| crystal | symmetry | system | functional | CBM depth below vacuum [eV] |
|---|---|---|---|---|
| orthorhombic CSi2(100) surface | Imm2 | film 9.7 angstroms in thickness | BLYP | 4.53 |
| trigonal SrCa2F6 (strontium calcium fluoride) | P-3m1 | (10-10) surface, film 13.6 angstroms in thickness | HSE06@PBE | 1.18 |